According to DFT-r2SCAN, Rh8Sn [I4/mmm, #139] (remark: the magnetic order is undecided) has a largest site-resolved magnetic moment of 0.30 Bohr magnetons, a J_s of 0.19 T, a magnitude of the spin polarization at the Fermi level of 5 % and an energy of the lowest non-ferromagnetic order relative to the ferromagnetic state of 4 meV per magnetic atom.
At the r2SCAN+rVV10 level, RbAu3Se2 [P-3m1] shows a magnetic moment per atom of 0.00 μ_B/atom.